Calculated properties

LaIr5B4 (space group P2/m)
functional: DFT (PBE)
cell volume per atom: 12.9 A^3/atom

N₂Se₂S₄O₄ (space group P1, no. 1)
functional: r²SCAN+D4
cell volume per atom: 18.2 A^3/atom

NiCuAl2 (space group Fm-3m)
functional: DFT (PBE)
cell volume per atom: 12.6 A^3/atom

Co₄BaGeO₇ (space group F4̄3m, no. 216)
functional: r²SCAN+U
cell volume per atom: 12.0 A^3/atom